compound	symmetry	theory	result
rhombohedral K2Sn2O3	-	r2SCAN + spin-orbit coupling	valence-band spin splitting Δv 0.00 meV; α (VB spin splitting) 0.00 eV Å; magnitude of the conduction-band spin splitting 0.00 meV; linear spin-splitting coefficient of the conduction band 0.00 eV Å
orthorhombic Cs6TeBr4	Cmcm	r2SCAN+rVV10	hull distance 61 meV/atom; cohesive energy per atom 2.97 eV per atom; ρ_calc 3.78 g/cm³; formation energy per atom including spin-orbit coupling -1.777 eV per atom
monoclinic RbAgMoO4	P21/m	r2SCAN	Vzz(Rb) -3.49 ×10²¹ V/m²; asymmetry parameter of the electric field gradient at Rb 0.79; absolute value of the nuclear quadrupole coupling constant of rubidium 11.3 MHz; Rb NQR frequency ν_NQR (highest line) 6.19 MHz; Vzz(Ag) 8.71 ×10²¹ V/m²; asymmetry parameter of the electric field gradient at Ag 0.98
NaCuHfS3	Cmcm	r2SCAN shifted to the HSE06 gap	index of refraction for a-polarized light (589 nm) 2.96; n (E ∥ b, λ = 589 nm) 2.73; n (E ∥ c, λ = 589 nm) 3.07